Calculated properties

amorphous InGaZnO₄ with a low mass density of 4.75 g cm⁻³, O atom (neighbours Ga at 1.83 Å (which has 3 O), In at 2.13 Å (5 O), In at 2.15 Å (6 O); 2.91 Å from the defect) at an O vacancy (charge +1; the missing O was bonded to 2 Ga and 1 Zn; nearest metals Ga at 1.7 Å, Ga at 1.9 Å, Zn at 2.3 Å, Ga at 3.6 Å and In at 3.8 Å)
functional: r²SCAN
remark: a learned potential made the glass; this form is never the stable one in HSE06
net s spin on the atom (in its PAW sphere): 0.004 electrons
net p spin on the atom (in its PAW sphere): 0.062 electrons

orthorhombic-phase (100) Hf₀.₅Zr₀.₅O₂ on top of a-SiO₂, interstitial H (charge +1; 1.4 Å into the amorphous SiO2 from the interface; nearest its centre are H at 0.0 Å, O at 1.0 Å and O at 2.1 Å) in a stack
functional: PBEsol on HSE06 geometries
remark: atoms' shifts narrowly missed their lab check; one small model of the interface; the alloy is an ordered stand-in
initial-state O 1s binding-energy shift caused by the defect (one atom 1.0 Å from the defect's centre): 2.36 eV
initial-state O 1s binding-energy shift caused by the defect (one atom 2.1 Å from the defect's centre): 0.74 eV
initial-state Si 2p binding-energy shift caused by the defect (one atom 2.3 Å from the defect's centre): 1.05 eV
initial-state O 1s binding-energy shift caused by the defect (one atom 2.6 Å from the defect's centre): 0.46 eV
initial-state O 1s binding-energy shift caused by the defect (one atom 2.7 Å from the defect's centre): 0.37 eV
initial-state O 1s binding-energy shift caused by the defect (one atom 2.9 Å from the defect's centre): 0.26 eV

gas-phase reaction Si(CH3)3(NHSi(CH3)3) + SiCl(OSiH3)3 → SiCl(CH3)3 + Si(CH3)3(NHSi(OSiH3)3), second reactant: a molecular model of a chloride; surface modeled: silica
functional: transition-state theory with Eckart tunneling on r²SCAN-D4//ωB97X-D3(BJ)
remark: not checked against measurements; part of the path wasn't followed, so the barrier may be higher
log10 of the rate constant in cm³ molecule⁻¹ s⁻¹ (100 °C, high-pressure limit): -31.4
log10 of the rate constant in cm³ molecule⁻¹ s⁻¹ (200 °C, high-pressure limit): -28.8
log10 of the rate constant in cm³ molecule⁻¹ s⁻¹ (300 °C, high-pressure limit): -27.1
log10 of the rate constant in cm³ molecule⁻¹ s⁻¹ (400 °C, high-pressure limit): -25.8

rocksalt NbC (space group Fm3̄m), monocrystalline with (001) top facet, current flow in the plane of that facet and normal to [110], zero surface specularity
functional: r²SCAN + a Boltzmann size-effect model
remark: not checked against measurements; its bulk resistivity comes from a calculation that missed its lab check
square-wire resistivity at 295 K (5 nm wide): 38.3 μΩ cm
square-wire resistivity at 295 K (10 nm wide): 30.9 μΩ cm
square-wire resistivity at 295 K (20 nm wide): 27.6 μΩ cm